Simulation summary

S on Si's site in 4H-SiC in P63mc (4H polytype, charge 0, Cs symmetry) was studied in RPBE at r²SCAN's lattice, where its ⟨d(S–C)⟩ over 3 C neighbors of the defect S equals 1.818 angstrom.